Calculated properties

Q: What does rev-vdW-DF2 give for the band of the Si-O stretch of OH bonded to Si (mixed with the bend of OH bonded to Si; the lower in wavenumber of 2 such; one mode per cell) at the reacting site after the step H2O(g) → OH* + H* (at the two atoms of one dimer (bare Si and bare Si)) on clean (2 × 1) Si(001) surface (lateral cell size 2.4 nm²) (remark: the product may have lower forms)?
A: The ω<sub>harm</sub> is 773 cm⁻¹.